DFT results

CeOs2Si2 (space group #139)
functional: PBEsol
DOS within ~0.2 eV of EF: 1.048 states/eV per atom

BaSr2Ag6 (space group #191)
functional: r2SCAN
DOS within ~0.2 eV of EF: 0.356 states/eV per atom

Cd4TeSe2S (space group #8)
functional: HSE12
remark: doubtful: it includes the strain energy of another functional's geometry
mixing energy relative to Cd2SeS and Cd2TeSe in the Pmc21 structure: 14.68 meV per atom

MgV3O4F4 (space group Pm), neutral V vacancy (next to 6 O), 24-atom cell
functional: r2SCAN0
theoretical E_gap (HOMO-LUMO): 2.464 eV
net spin magnetisation per cell: 5 Bohr magnetons
maximum local spin moment: 1.097 Bohr magnetons